Calculated properties

formula & symmetry & case & method & remark & result \\
\hline
stannite-type Cu2HgSnTe4 & - & As incorporated on the Sn sublattice, 1/4 substitution & HSE06 hybrid DFT & - & computed occupied-unoccupied gap 0.000 eV \\
InVCGe & R3m, #160 & free-standing 2D crystal, 4 layers & rev-vdW-DF2 & - & computed E$_{gap}$ 0.00 eV \\
Sr3AlO4F & I4/mcm & Ca substituting for Sr (10-fold site), 1 in 12 & DFT (PBEsol) & - & computed widest band gap in the vicinity of the Fermi level 4.202 eV; computed occupied-unoccupied gap 4.202 eV \\
SiBiTe$_{3}$ & R$\bar{3}$, #148 & free-standing 2D crystal, 1 layer & sX-LDA & - & ionisation energy 5.79 eV \\
CdZnS$_{2}$ & P3m1, #156 & neutral vacancy on the cadmium sublattice (site 2 of 3), 36-atom cell, from the pure elements & DFT (PBEsol) & - & E$_{form}$ 3.59 eV \\
NbBSe & R$\bar{3}$m, #166 & - & rev-vdW-DF2 & - & heat of formation -0.87 eV per atom \\
In4Al2N5As & Cm & neutral N vacancy (next to 1 Al), 36-atom cell & r2SCAN meta-GGA & - & maximum host-atom displacement 0.202 Å \\
LaY3Zn3Ga & R3m & - & DFT (PBEsol) & - & isotropic aggregate V$_{P}$ 4.150 km s⁻¹; transverse acoustic velocity v$_{T}$ in polycrystalline form 2.285 km s⁻¹; elastic Debye temperature θ$_{D}$ 267.7 K \\
InAl$_{4}$As$_{3}$Sb$_{2}$ & Cm, #8 & - & sX-LDA & - & computed widest band gap in the vicinity of the Fermi level 1.353 eV; computed occupied-unoccupied gap 1.353 eV \\
ScInGaCrO6 & R3 & - & B3PW91 & - & computed E$_{gap}$ 4.06 eV \\
Ni$_{3}$PdB$_{2}$ & Pm, #6 & - & optB88-vdW & doubtful: it includes the strain energy of another functional's geometry & mixing energy relative to Pd$_{2}$B and Ni$_{2}$B in the Pnnm structure 47.96 meV per atom \\
(11$\bar{2}$0) BaRh$_{2}$Sb surface & R$\bar{3}$m, #166 & 9.0 Å film & DFT (PBEsol) & - & γ$_{surf}$ 1.08 J m⁻² \\
VS$_{2}$ & P4$_{2}$/mnm, #136 & - & MACE-MPA-0 (machine-learned potential) & - & volume per atom 17.2 Å3/atom \\
MgCd2Hg4Te7 & P1 & In substituting for Cd (site 2 of 2), 1 in 4 & PBEsol+D3(BJ) & doubtful: it includes the strain energy of another functional's geometry & ΔE$_{sub}$ 0.62 eV \\
Ti$_{2}$Ru$_{3}$IrAl$_{2}$ & P4/mmm, #123 & molybdenum dopant on a ruthenium site (next to 4 Al and 4 Ti), 1 in 12 & r2SCAN meta-GGA & - & mean density of states in a window of roughly ±0.4 eV centred on E$_{F}$ 0.450 states/eV per atom \\
Ca$_{2}$AuGa & Fm$\bar{3}$m, #225 & neutral vacancy on the gallium sublattice, 32-atom cell & r2SCAN meta-GGA & - & average nearest-neighbor outward relaxation at the defect site 0.002 Å; maximum host-atom displacement 0.006 Å \\
Ca3IrSn3 & P-1 & - & DFT-LDA & - & mean density of states in a window of roughly ±0.4 eV centred on E$_{F}$ 0.451 states/eV per atom \\
CdAlSbS & R3m & (11-20) surface, 10.6 Å film & N12 & - & ionisation energy 4.85 eV \\
(010) AgZnInTe$_{3}$ surface & Cm, #8 & 4.5 Å film & r2SCAN meta-GGA & - & ionisation energy 5.34 eV \\
Co$_{2}$NiPd$_{2}$Pt$_{5}$Cu$_{6}$ & P1, #1 & - & EAM (force field) & - & K$_{0}$ 158 GPa \\
Ag$_{10}$In$_{3}$SnSb$_{2}$ & Pm, #6 & neutral vacancy on the silver sublattice (site 1 of 10), 32-atom cell & r2SCAN meta-GGA & - & average nearest-neighbor outward relaxation at the defect site -0.050 Å; maximum host-atom displacement 0.294 Å \\
CsCu2Cl2I & P21/m & - & GAM & doubtful: it includes the strain energy of another functional's geometry & heat of formation -0.90 eV per atom \\
TaSnSe$_{4}$ & C2/m, #12 & free-standing 2D crystal, 1 layer & HSE06+D3(BJ) & - & mean density of states in a window of roughly ±0.2 eV centred on E$_{F}$ 0.354 states/eV per atom \\
La$_{2}$Ir$_{3}$RhSi$_{4}$ & C222, #21 & indium dopant on a silicon site (next to 4 Ir and 1 Si), 1 in 12 & r2SCAN meta-GGA & - & mean density of states in a window of roughly ±0.4 eV centred on E$_{F}$ 0.405 states/eV per atom \\
(11$\bar{2}$0) Cr$_{2}$WMoN$_{4}$ surface & P$\bar{6}$m2, #187 & 5.6 Å film & HSE06 hybrid DFT & doubtful: it includes the strain energy of another functional's geometry & γ$_{surf}$ 1.86 J m⁻² \\
rocksalt MgO & - & niobium dopant on a magnesium site, 3.7% Nb & r²SCAN+rVV10 & - & total spin moment per cell 3 μB; max. atomic spin moment m$_{s}$ 2.093 μB \\
SrScPt$_{2}$In & I$\bar{4}$m2, #119 & - & HSE06 hybrid DFT & - & mean density of states in a window of roughly ±0.4 eV centred on E$_{F}$ 0.485 states/eV per atom \\
Ta$_{3}$V$_{3}$Si$_{2}$Ge & P$\bar{6}$, #174 & - & r2SCAN meta-GGA & - & volume per atom 14.9 Å3/atom \\
Ti$_{3}$Ru$_{8}$Al$_{5}$ & I4mm, #107 & neutral vacancy on the ruthenium sublattice (site 1 of 4), 32-atom cell & r²SCAN+rVV10 & - & mean density of states in a window of roughly ±0.4 eV centred on E$_{F}$ 0.595 states/eV per atom \\
SrCu2O2 & I41/amd & Se substituting for O, 1 in 20 & HSE06 hybrid DFT & - & lattice parameter a 5.558 Å; unit-cell parameter c 9.902 Å; average distance from the dopant site to its 2 nearest neighbors 2.200 Å; relative variation of the volume per atom 3.343 % \\
ScAgZn2 & Fm-3m & Lu substituting for Sc, 1 in 8 & r2SCAN meta-GGA & - & ΔE$_{sub}$ 0.15 eV \\
BaMg$_{2}$P$_{2}$O$_{8}$ & R$\bar{3}$, #148 & - & HISS+SOC & - & computed widest band gap in the vicinity of the Fermi level 8.652 eV; computed occupied-unoccupied gap 8.652 eV; Hill shear modulus 55.33 GPa; Hill-averaged Young's modulus 133.7 GPa; elastic modulus C$_{11}$ 221.3 GPa; elastic modulus C$_{12}$ 65.76 GPa \\